Simulation summary

With PBEsol ΔSCF on r2SCAN+rVV10 geometries, we obtain for a surface Zn atom (bonded to 3 O, and to C of the adsorbate; level with the adsorbate-free surface's top heavy atom) beside the adsorbed product of the step AlMe3 → AlMe2* + Me* on pristine wurtzite ZnO(101̄0) (0.75 nm⁻² coverage) (remark: its lab check passed, but had no case like this; its calibration, in a metal, may not carry over; the product may have lower forms) a Zn 2p3/2 binding energy (referenced to the vacuum level of the adsorbate-free surface, calibrated to one measured line) of 1026.86 eV.